KScS$_{2}$ (R-3m) was studied in PBE, where its E$_{f}$ equals -1.8 eV per atom.

thorium oxide sulfide (ThOS) (P4/nmm) was studied in r2SCAN+rVV10, where its mass per unit volume equals 8.76 g/cm³, its formation energy with respect to competing phases equals -120 meV/atom and its cohesive energy equals 7.50 eV per atom. In experiments on ThOS (P4/nmm), the density is 8.78 g/cm³ (tetragonal).

BaSrNbMoO6 (F-43m) was studied in r2SCAN, where its E$_{f}$ equals -2.9 eV per atom.

Within r2SCAN, Ga$_{6}$P$_{7}$H$_{3}$ (R3) is found to have an average volume per atom of 18 Å^3/atom.

Within r2SCAN, rhenium(VI) oxide (ReO$_{3}$) (P6/mmm) is found to have a total magnetic moment per atom of 0.1 μ_B/atom.

Within r2SCAN+U+rVV10, Mn$_{4}$NBr$_{5}$ (P-3m1) is found to have an average volume per atom of 22 Å^3/atom.

CuScSe$_{2}$ (P3m1) was studied in HSE06, where its calculated smallest valence-to-conduction band separation at the same k-point equals 2.24 eV.

Cu$_{2}$Be$_{3}$Se$_{4}$ (P-4m2) was studied in HSE06, where its calculated smallest valence-to-conduction band separation at the same k-point equals 2.63 eV.

Within HSEsol, NaAcS$_{2}$ (P6$_{3}$/mmc) is found to have a total magnetic moment per atom of 0.0 μ_B/atom.

Within r2SCAN+rVV10, LuBiSe3 (Cmc21) is found to have a mass per unit volume of 7.41 g/cm³ and a cohesive energy of 4.25 eV per atom.

K$_{2}$AgTeI (R-3m) was studied in r2SCAN+rVV10, where its total magnetic moment per atom equals 0.0 μ_B/atom.

Within r2SCAN, cobalt metaborate (CoB$_{2}$O$_{4}$) (C2/c) is found to have a calculated smallest valence-to-conduction band separation at the same k-point of 1.54 eV.

Within PBE, BaAu2Ge2 (I4/mmm) is found to have an E$_{f}$ of -0.5 eV per atom.

KNa$_{2}$TlBr$_{4}$ (Imma) was studied in r2SCAN, where its total magnetic moment per atom equals 0.0 μ_B/atom.

Within r2SCAN, ZrVP (Pnma) is found to have an E$_{f}$ of -1.2 eV per atom.

Within r2SCAN linear response, mean field, dibarium ferrite (Ba$_{2}$Fe$_{2}$O$_{5}$) (Pmma) (transition: Néel) is found to have a mean-field Néel temperature T_N from linear-response theory of 1164 K.